First-principles data

According to DFT (PBEsol), Rb substituting for Sr in SrMgSe2 (space group R-3m) (under -1.5% of biaxial strain in the (0001) plane ({111} on the underlying cubic axes), 1 in 7) has a substitution energy E_sub of 3.27 eV.
According to TPSS, a silicon atom occupying a phosphorus lattice site (Si_P) (site 1 of 2) in silver manganese phosphate (space group P-1, triclinic) (1 out of 4) (remark: doubtful: it includes the strain energy of another functional's geometry) has a substitution energy E_sub of -0.98 eV.
At the vdW-DF-C09 level, an indium atom occupying a gallium lattice site (In_Ga) in Al2GaN3 (space group Cmc21, orthorhombic) (1 out of 4) (remark: doubtful: it includes the strain energy of another functional's geometry) shows a substitution energy E_sub of 1.75 eV.
According to DFT (r2SCAN), Ga substituting for Si (next to 2 Ge, 1 Ni and 5 Pt) in Pt3NiGeSi3 (space group Pm) (1 in 12) (remark: doubtful: it includes the strain energy of another functional's geometry) has a substitution energy E_sub of -0.41 eV.